Q: What does GFN1-xTB (tight binding) give for InGa3N4 (Cm) (-1.5% biaxial strain in the (100) plane)?
A: The average volume per atom is 13.6 Å^3/atom.

Task: estimate the DFT (PBEsol) result for Al3P2As (Imm2).
Answer: formation enthalpy -0.52 eV/atom

Q: What does PBE+D3 give for InAl2As3 (P3m1)?
A: The orientationally averaged effective hole mass (harmonic average) is 0.159 m_0.

Q: What does MACE-MPA-0 (machine-learned potential) give for Mg2PdIn (F-43m)?
A: The average volume per atom is 18.6 Å^3/atom.

Q: What does MACE-MPA-0 (machine-learned potential) give for orthorhombic AlMn2C2 (#65) (remark: doubtful: it relaxed to a cell whose proportions differ from the given one's by over 8%; without LO-TO splitting)?
A: The maximum zone-center phonon frequency (no LO-TO splitting) is 487 cm^-1.

Q: What does DFT-LDA give for HfWN2 (P-6m2)?
A: The average volume per atom is 10.6 Å^3/atom.

Q: What does DFT (PBEsol) give for L1₁-ordered PtCu (in the unit cell of NiPt)?
A: The density of states within about 0.2 eV of the Fermi energy is 0.409 states/eV per atom and the Fermi velocity averaged over the Fermi surface is 7.538 10⁵ m/s.

Q: What does r2SCAN meta-GGA give for tetragonal Co2IrTa (#123) (remark: without LO-TO splitting)?
A: The maximum zone-center phonon frequency (no LO-TO splitting) is 246 cm^-1.